We ran r2SCAN on the neutral magnesium vacancy in MgZrO3 (magnesium zirconate) (No. 161) (Mg-rich) and found that its formation energy E_f is 9.15 eV.
We ran r2SCAN on the (31-1) facet of Hf5Sn2 (No. 12) and found that its work function Φ is 4.15 eV.